[r2SCAN+U] Yb2Ti(BO3)2 in C2/m: electron effective mass m* = 1.10 m₀
[r2SCAN+rVV10] ordered Cs0.5Rb2.5Bi in P3m1: electron effective mass m* = 0.13 m₀
[r2SCAN+U+rVV10] CsDyMnCl6 in P312: electron effective mass m* = 5.90 m₀
[r2SCAN] KBe2B2O4(BO3) in Pmn2_1: electron effective mass m* = 0.66 m₀
[r2SCAN+rVV10] Ba3LaInS6 in R-3c: electron effective mass m* = 0.54 m₀
[r2SCAN+rVV10] barium triselenide in Pc: electron effective mass m* = 0.53 m₀
[r2SCAN+U+rVV10] tungsten pentachloride in C2/m: electron effective mass m* = 6.70 m₀
[r2SCAN+rVV10] C15H16INO in P-1: electron effective mass m* = 2.80 m₀
[r2SCAN+U] K2TiF5 in Pnma: electron effective mass m* = 24.00 m₀
[r2SCAN] KTl2F3 in Immm: electron effective mass m* = 0.54 m₀
[r2SCAN+U] CaV2(PO4)2 in C2/c: electron effective mass m* = 1.40 m₀
[r2SCAN] PbGdAgS3 in C2/m: electron effective mass m* = 0.35 m₀
[r2SCAN+rVV10] Po2Se in P6_3mc: electron effective mass m* = 0.11 m₀
[r2SCAN+rVV10] C13H16N2O2S in P-1: electron effective mass m* = 4.40 m₀
[r2SCAN+rVV10] SbP5O15 in P2_1/m: electron effective mass m* = 0.89 m₀
[r2SCAN+rVV10] Sb3O4F in Cc: electron effective mass m* = 1.50 m₀